| compound | symmetry | theory | electron band mass [m_e] |
|---|---|---|---|
| infinite-layer CaCuO2 | - | DFT-r2SCAN | 0.77 |
| C14H16O3S | P-1, no. 2 | r²SCAN+rVV10 | 7.20 |
| FeMoO4 | P21/c, no. 14 | r²SCAN+U | 13.00 |
| KCu3O2(AsO4)2 | C2/m, no. 12 | DFT-r2SCAN | 2.30 |
| Cs2MgPuBr6 | Fm-3m, no. 225 | r²SCAN+rVV10 | 0.28 |
| C6H6N2S | P21/c | r²SCAN+rVV10 | 20.00 |
| Cu2O(SeO4) | C2/m, no. 12 | DFT-r2SCAN | 8.50 |
| RbLiMo3O10 | Pnma, no. 62 | DFT-r2SCAN | 2.50 |
| Ba3TiTa4O15 | P4/mbm | DFT-r2SCAN | 0.89 |
| akatoreite (Mn9Al2Si8O24(OH)8) | - | r²SCAN+U | 0.48 |
| Na4(SeO4)2·3H2O | Fdd2 | DFT-r2SCAN | 0.59 |
| C9H12O4 | P-1, no. 2 | r²SCAN+rVV10 | 4.70 |
| Na2PbNiCl6 | R3, no. 146 | r²SCAN+U+rVV10 | 43.00 |
| Ba3ZnB5O10(PO4) | Pmn21, no. 31 | DFT-r2SCAN | 0.60 |
| Fr2OsO2F4 | C2/m, no. 12 | DFT-r2SCAN | 6.00 |
| Rb2Ce2S5 | Cmce, no. 64 | r²SCAN+rVV10 | 21.00 |
| Ba8P5H | I-4, no. 82 | r²SCAN+rVV10 | 1.50 |
| Ga4B6O15 | R3, no. 146 | DFT-r2SCAN | 0.54 |
| RbThSe2F | P21/m | r²SCAN+rVV10 | 1.20 |
| Cs3Tl(SO4)2 | P-3m1, no. 164 | DFT-r2SCAN | 0.61 |
| ErFe3(BO3)4 | R32, no. 155 | r²SCAN+U | 27.00 |
| langasite-type Ba3Zn3(TeO6)(PO4)2 | - | DFT-r2SCAN | 0.54 |
| Sr2CoWO6 | C2/m, no. 12 | r²SCAN+U | 1.90 |
| Ga3BN4 | Cm, no. 8 | DFT-r2SCAN | 0.28 |
| LiAg2(BF4)F2 | P1 | DFT-r2SCAN | 0.80 |
| SrMnSbF | P4/nmm | DFT-r2SCAN | 2.20 |
| In2Nb6VCl18 | R-3, no. 148 | r²SCAN+U | 15.00 |
| AuGaS2 | Pc, no. 7 | DFT-r2SCAN | 0.43 |
| KLiIn2Br8 | I-4m2 | r²SCAN+rVV10 | 0.42 |
| C8H5N5 | P-1, no. 2 | r²SCAN+rVV10 | 6.40 |
| C21H15N3O | P-1 | r²SCAN+rVV10 | 19.00 |
| LaYZn2As2O2 | P4mm, no. 99 | DFT-r2SCAN | 0.27 |